Mo1 Ta1, slab model of the (010) surface, about 9 Å thick ({110} on the underlying cubic axes), with Nb for the outermost Ta; PBEsol; E$_{vac}$ − E$_{F}$: 4.6 eV